Computed values

GaN, Sc_{Ga}–Ca_{Ga} pair, charge +1, spin 1, about Cs symmetry, nucleus: N with 4 Ga at 1.93 to 1.96 Å, 2.89 Å from the atom with the most spin, mean of 2 alike by r2SCAN on HSE06 geometries => quadrupole coupling eQVzz/h of ¹⁴N 0.36 MHz, net spin on the atom (in its Voronoi cell) 0.069 electrons
HfO2 (space group #29), H_{i}–N_{O} pair, charge +1, spin 1/2, on the O site with 3 Hf at a mean 2.10 Å, about C1 symmetry, nucleus: N with 1 H at 1.02 Å and 3 Hf at 2.13 to 2.49 Å, part of the defect and with the most spin by HSE06 (remark: this charge is never the stable one; the electron may be partly the host's own; the sign means little, as η is near 1) => quadrupole coupling eQVzz/h of ¹⁴N -4.44 MHz, field-gradient asymmetry η 0.96